1. Pd (Fm$\bar{3}$m, #225), (001)-plane biaxial strain: -1%: revPBE+SOC calculated band gap E$_{g}$ 0.00 eV [expt.: unstrained Pd (Fm-3m): band gap 0 eV (a metal, no gap)]